First-principles data

1. transformation of HF plus Si(GeH3)2(OSiH3)2 into SiF(GeH3)(OSiH3)2 plus GeH4 under aqueous conditions, 1 M undissociated species in pure water, implicit solvent only: ωB97M-V/C-PCM//B3LYP-D4 (remark: checked against only a few measurements) Gibbs energy of reaction at 25 °C -146.0 kJ/mol
2. gaseous Ba(OH), name: hydroxobarium: ωB97M-V//ωB97X-D3(BJ) (remark: not checked against measurements) vertical ionization energy 4.42 eV, adiabatic ionization energy 4.39 eV, vertical electron affinity 0.62 eV, adiabatic electron affinity 0.66 eV, anion vertical detachment energy 0.66 eV
3. a-InGaZnO4 (low density, 5.53 g/cc), O atom (neighbours Ga at 1.89 Å (which has 4 O), Zn at 1.89 Å (3 O), Zn at 2.08 Å (4 O), In at 2.28 Å (5 O); 2.64 Å from the defect) at an O vacancy holding one H (charge +1; as H on metal; the missing O was bonded to 2 In and 1 Zn; nearest metals In at 2.1 Å, In at 2.1 Å, Zn at 2.7 Å, Zn at 3.6 Å and Zn at 3.6 Å): HSE06 ΔSCF on r²SCAN geometries (remark: not checked against measurements; a learned potential made the glass; without the cell's charged background, about 0.2 eV higher per unit of positive charge) core-level O 1s binding-energy shift (relative to its element's mean in the defect-free film) 0.65 eV
4. the gas-phase dissociative electron attachment e⁻ + CH2Br → CHBr⁻ + H: r²SCAN-D4//ωB97X-D3(BJ) (remark: not checked against measurements) thermochemical threshold energy at 0 K 2.90 eV
5. reaction Ru(acac)3* → Ru(CH3C(O)CC(CH3)O)(acac)2* + H* on Al-terminated RuAl(100) precovered with 1.2 acac per nm², 1.61 nm² cell, acac: acetylacetonate: harmonic transition-state theory on optB88-vdW//rev-vdW-DF2 (remark: the same calculation in rev-vdW-DF2 missed its lab check on clean surfaces' barriers; the barrier may be too high, as the path starts above the reactants' lowest state; any barrier to entering the layer is left out; may be too fast, as any rise to the separated fragments isn't counted) log10 of the reaction probability per collision from the gas (300 °C, if the layer doesn't block it) 0.0
6. one adsorbed Ni atom on an Al(111) substrate: RPBE (remark: the same calculation in r2SCAN+rVV10 missed its lab check on metal adatoms) adsorption energy from the free atom (negative if bound) -3.658 eV
7. one adsorbed Ni atom on an Cu(100) substrate: r²SCAN+rVV10 distance to the nearest Cu atom (at its lowest site) 2.35 Å, height above the clean surface's outermost atom (at its lowest site) 1.52 Å, Bader charge (at its lowest site) 0.01 e, magnitude of its Hirshfeld spin moment (at its lowest site) 0.94 μB
8. cubic boron arsenide [F-43m], Na interstitial defect (Na_i), charge +1, defect conc. 1E20 cm-3, w/o free-carrier scattering: r²SCAN + T-matrix and Boltzmann transport (remark: this method missed its lab check on dopants that give free carriers) mean phonon-defect scattering rate (1.5 THz) 0.15 ns⁻¹, mean phonon-defect scattering rate (2 THz) 0.49 ns⁻¹, mean phonon-defect scattering rate (3 THz) 3.2 ns⁻¹, mean phonon-defect scattering rate (4 THz) 16 ns⁻¹, mean phonon-defect scattering rate (6 THz) 87 ns⁻¹, mean phonon-defect scattering rate (8 THz) 89 ns⁻¹
9. L11 PtCu [R-3m], cell and coordinates from the r²SCAN meta-GGA: HSE06 product ρλ of resistivity and mean free path (constant mean free path, along a) 6.85 ×10⁻¹⁶ Ω m², product ρλ of resistivity and mean free path (constant mean free path, along c) 15.7 ×10⁻¹⁶ Ω m², product ρλ of resistivity and mean free path (constant mean free path, from the conductivity's mean over directions) 8.43 ×10⁻¹⁶ Ω m²
10. hydrogen–mercury neutral-atom pair in isolation, lowest electronic state found, positive when Hg carries the partial positive charge: scalar-relativistic r²SCAN dipole moment (0.3 Å apart) -0.30 D, dipole moment (0.35 Å apart) -0.33 D, dipole moment (0.4 Å apart) -0.32 D, dipole moment (0.45 Å apart) -0.30 D, dipole moment (0.5 Å apart) -0.29 D, dipole moment (0.6 Å apart) -0.36 D
11. transformation of H2O2 plus Si(OH)3(GeH3) into H2O plus Si(OH)3(OGeH3) under aqueous conditions, 1 M undissociated species in pure water, implicit solvent only: PBE0-D3(BJ)/SMD//B3LYP-D4 (remark: checked against only a few measurements) Gibbs energy of reaction at 25 °C -448.8 kJ/mol
12. clean W(100), one impact of a neutral 8 eV He atom, incident along the normal, on a line that passes 1.41 Å from W at the top and 1.74 Å from W at the top, slab at 0 K: r²SCAN molecular dynamics (remark: the total energy wasn't well conserved; the error in the total energy is over a tenth of the energy lost; one trajectory, not a mean) kinetic energy of the atoms that stay (at the run's end, after 115 fs) 0.34 eV, gain in potential energy (at the run's end, after 115 fs) 0.30 eV, energy carried off by the damping that stands for the surrounding solid (at the run's end, after 115 fs) 0.03 eV